Computed values

When a (11-20) film of Zr2WVC4 (about 8 Å thick) is calculated with HSE06, the density of states within about 0.2 eV of the Fermi level is 0.245 states/eV per atom.
We ran r²SCAN on TaSn (P213) and found that its density of states within about 0.2 eV of the Fermi level is 0.334 states/eV per atom.
When a (001)-oriented film of Cu1 Li2 Sn2 (t ≈ 10 Å, outermost Li atoms replaced with Ag) is calculated with HSE06 (remark: doubtful), the density of states within about 0.2 eV of the Fermi level is 0.347 states/eV per atom.
We ran SG4 on Al1 Ca2 Si1 (Amm2) and found that its density of states within about 0.2 eV of the Fermi level is 0.389 states/eV per atom and its mean Fermi velocity is 3.924 10⁵ m/s.
We ran r²SCAN-L on Ba2 Ca7 (P-31m) and found that its density of states within about 0.2 eV of the Fermi level is 1.356 states/eV per atom.
We ran LDA on a (110)-oriented film of Au1 Bi1 Pd2 (t ≈ 9 Å, outermost Au atoms replaced with Pt) (remark: doubtful) and found that its density of states within about 0.2 eV of the Fermi level is 0.467 states/eV per atom.
When a Mg1 Sc1 Zr2(110) slab (Pmm2) (thickness t = 10.3 Å) is calculated with LDA, the density of states within about 0.2 eV of the Fermi level is 1.395 states/eV per atom.
We ran r²SCAN on an Ag1 Al1 Sc1 Zn1(110) slab (F-43m) (thickness t = 4.5 Å) and found that its density of states within about 0.2 eV of the Fermi level is 0.901 states/eV per atom.
We ran SOGGA on a Ni2 Sn1 Zr2(100) slab (P4_2/mnm) (thickness t = 3.5 Å) and found that its density of states within about 0.2 eV of the Fermi level is 1.218 states/eV per atom.
We ran HSE12 on an Ag1 In1 Ti1(100) slab (C2/m) (thickness t = 7.1 Å) and found that its density of states within about 0.2 eV of the Fermi level is 0.268 states/eV per atom and its largest spin moment on one atom is 0.934 μB.
When a Ge1 Y1 Zr1(100) slab (P4/nmm) (thickness t = 8.3 Å) is calculated with r²SCAN, the density of states within about 0.2 eV of the Fermi level is 0.982 states/eV per atom.
We ran r²SCAN+SOC on a La2 Y3(0001) slab (R-3m) (thickness t = 14.5 Å) and found that its density of states within about 0.2 eV of the Fermi level is 1.812 states/eV per atom.